Computed values

formula; symmetry; case; method; formation enthalpy [eV]
calcium pyrovanadate; P1̄; neutral O vacancy (Vac_O), 2i site at (0.04, 0.9, 0.63), O-rich conditions; DFT (r2SCAN); 4.04
yttrium orthoscandate; P6₃cm; neutral O vacancy (VO), 4b site (1/3, 2/3, 0.25), O-rich conditions; DFT (r2SCAN); 6.69
Cu₃NiO(PO₄)₂; P2₁/c; neutral Cu vacancy (VCu), 4e (0.26, 0.19, 0.25), Cu-rich environment; r2SCAN+U; 3.11
Zn₄SeS₃; P4̄3m; neutral S vacancy (VS), at the S-rich extreme; DFT (r2SCAN); 4.08
vanadium diarsenide; C2/m; neutral As vacancy (Vac_As), 4i site at (0.15, 0, 0.53), As-rich conditions; DFT (r2SCAN); 1.98
Ge2SeS; Pmc21; neutral Se vacancy, Se-rich; r2SCAN+rVV10; 2.37
Y₄RuCu₃; P4/mmm; neutral Y vacancy (VY), 2g position, fractional coordinates 0, 0, 0.37, Y-rich chemical potential; DFT (r2SCAN); 2.02
Cu₂MgO₄; I4₁/a; neutral Mg vacancy (VMg), at the Mg-rich extreme; DFT (r2SCAN); 9.63
EuZn5; P6/mmm; neutral Zn vacancy, site 2c at 1/3 2/3 0, Zn-rich; DFT (r2SCAN); 0.88
La3NiAlS7; P63; neutral Al vacancy, Al-rich; DFT (r2SCAN); 6.12
CaMgZnF₆; P3̄1c; neutral F vacancy (VF), at the F-rich extreme; DFT (r2SCAN); 6.41
BaLa2ZnS5; I4/mcm; neutral S vacancy, site 4c at 0 0 0, S-rich; DFT (r2SCAN); 3.54
Mg₄TiN₄; P1̄; neutral Mg vacancy (VMg), 2i site at (0.25, 0.74, 0.5), Mg-rich conditions; DFT (r2SCAN); 5.46
gamma-SrRh₂As₂; -; neutral Sr vacancy (VSr), at the Sr-rich extreme; DFT (r2SCAN); 2.40
La3Ni3Zn; Cmcm; neutral Ni vacancy, site 8f at 0 0.43 0.58, Ni-rich; DFT (r2SCAN); 0.88
CrP; Pnma; neutral Cr vacancy, Cr-rich; DFT (r2SCAN); 1.93